First-principles data

Ba2Si3O8 (P21) | r²SCAN | G 35 GPa | Young's modulus (Y) 88 GPa
LuCuMg2W4O16 (No. 13) | HSE06 | calculated energy band gap 2.41 eV
Sr4MgSiTe2Se (No. 129), V_Se^{×} | r2SCAN+rVV10 | vacancy-induced change in total magnetic moment 0.00 μ_B
CaTiN2(001) surface (No. 59) | r²SCAN (remark: on (001), next to Ca and N) | E_ads(dissociated H2, adjacent fragments, r2SCAN) -0.29 eV
ordered Ba0.5Sr0.5HfPd2 (No. 123), face: (0 0 1) | a learned potential, on slabs that it relaxed and DFT didn't | weighted surface energy ⟨γ⟩ from the Wulff construction (slabs optimised with an ML potential, not with DFT) 0.94 J m-2 | area fraction of the dominant facet family in the Wulff shape (MLIP-relaxed slabs, no DFT relaxation) 41 % | flatness of the Wulff polyhedron based on surface slabs relaxed only with a machine-learned force field 1.29 | equilibrium morphology elongation (slabs optimised with an ML potential, not with DFT) 1 | equilibrium morphology sphericity (slabs optimised by ML potential, not by DFT) 0.88 | Wulff area fraction of {001} from slabs relaxed with a machine-learned potential and not with DFT 34 %
MoB4 (P63/mmc) | r2SCAN+rVV10 | energy relative to competing phases 6 meV/atom | DOS at E_F 0.12 per eV per atom
Sc4Mo12N21(0001) surface (No. 189) | r²SCAN | work function φ 7.12 eV
Zn8FeGa3O9N3(110) surface (No. 1) | r²SCAN | surface energy 1.05 J m-2